With r²SCAN molecular dynamics, we obtain for one impact of a neutral 50 eV Ar atom on Si(111) surface with every top-layer atom capped by a single Cl (normal incidence at 0 K, aimed 0.1 Å off the highest Si, the path missing an Cl 2.1 Å above the top by 0.10 Å and a top-level Si by 0.10 Å, z measured downward from the host's highest atom, negative above it) (remark: one trajectory, not a mean) a projectile kinetic energy E_k at time 0.8 fs of 50.01 eV, a projectile kinetic energy E_k at time 5 fs of 49.94 eV, a projectile kinetic energy E_k at time 9.2 fs of 48.94 eV, a projectile kinetic energy E_k at time 13.5 fs of 41.99 eV, a projectile kinetic energy E_k at time 18.8 fs of 12.19 eV and a projectile kinetic energy E_k at time 20.1 fs of 6.13 eV.